| Formula | Symmetry | System | Functional | Remark | Result |
|---|---|---|---|---|---|
| TbLiO2 (100) | Pnma | top layer O, then Li | r²SCAN | - | outer atoms move out from slab middle (O) -0.27 Å |
| ordered Hf0.5Zr0.5O2 | Pc | W_Hf–V_Hf center, an ordered alloy | PBE0 | the host may rearrange around W_Hf–v_Hf(+1); W_Hf–v_Hf can rearrange into a lower defect; the host may rearrange around v_Hf(-1); v_Hf can rearrange into a lower defect; a level of W_Hf–v_Hf may be missing | binding energy (positive if they attract) (W_Hf(+2) + v_Hf(-1) → W_Hf–v_Hf(+1)) 0.88 eV |